DFT results

At the mTASK level, an isolated sheet of WSeTe shows a density of states within about 0.4 eV of the Fermi energy of 0.202 states/eV per atom.